Calculated properties

Formula; Space group; System; Functional; Remark; Result
Ru2NaKO6; C2/c; Cs dopant on a K site, 1 out of 4; PBEsol; "not the ground state; doubtful: two programs disagree under PBEsol"; total magnetization of the cell 8 Bohr magnetons
ZnCd7S5Se3; P3m1; -; optB86b-vdW; -; "calculated largest spacing between adjacent energy levels near the Fermi level 0.571 eV; calculated energy of the lowest unoccupied state relative to the highest occupied state 0.571 eV"
NiAlTe2Br2; P-1; -; LDA; -; DOS near EF (about ±0.4 eV) 0.356 states/eV per atom
Zn4CaGe3; P4/mmm; neutral O at an interstitial site, simulation box of 32 atoms; HSEsol; doubtful; DOS near EF (about ±0.4 eV) 0.165 states/eV per atom
Ir3Y5; P63/mcm; -; r2SCAN; -; "cell parameter a 8.307 Å; c 6.257 Å"
BaFe2Si2; I4/mmm; (101) surface, 7.6 Å film; HISS; -; net magnetization 1.00 μB/atom
ZrScP2(110); P4/mmm; 5.2 Å thick film; LDA+SOC; doubtful: it includes the strain energy of another functional's geometry; surface energy per unit area 1.07 J m⁻²
Ga4In4SSe7; Cm; Sn dopant on a Ga site (site 1 of 4), 1 out of 8; LDA; doubtful; "total magnetization of the cell 0.000 Bohr magnetons; max. atomic spin moment ms 0.000 Bohr magnetons"